First-principles data

formula  system  theory  remark  ground-state Bader charge of Ti [e]  Bader charge on core-ionised Ti, counting the hole's positive charge [e]
(111) surface of TiN with a full oxygen overlayer where the next nitrogen layer would lie and hydrogen on every third oxygen atom  surface Ti atom (bonded to 3 O, and to 3 O of the adsorbate; 0.9 Å above the adsorbate-free surface's top heavy atom) beside intact adsorbed O3, 1.08 nm⁻² coverage  r²SCAN on r²SCAN+rVV10 geometries  an idealized termination; at best metastable, as a reacted form is lower; a bond of the surface opens  2.20  1.85